DFT results

compound & system & theory & effective coordination number of N & mean bond length of N [Å] \\
\hline
zinc blende AlN co-doped with 8.33% Ga and 8.33% Y on the cation sites & fully relaxed, single Al$_{40}$Ga$_4$Y$_4$N$_{48}$ SQS & r2SCAN+rVV10 & 3.8 & 1.913 \\
NaCl-type GaN with 8.33% Li and 16.7% Zr substitution on the cation sublattice & fully relaxed, single Ga$_{36}$Zr$_8$Li$_4$N$_{48}$ SQS & r2SCAN+rVV10 & 5.6 & 2.131 \\
layered hexagonal (held flat) AlN with Be on 25% of the cation sites and Si on 25% of the cation sites & stress-free, one quasi-random Al24Be12Si12N48 cell & r2SCAN+rVV10 & 3.9 & 1.838 \\
layered hexagonal phase of AlN containing zinc at 8.33% and zirconium at 8.33% of the cation sites, constrained to stay flat & lattice-matched in plane to wurtzite (0001), biaxially strained by -3%, one SQS supercell (Al$_{40}$Zn$_4$Zr$_4$N$_{48}$) & r2SCAN+rVV10 & 3.2 & 1.791 \\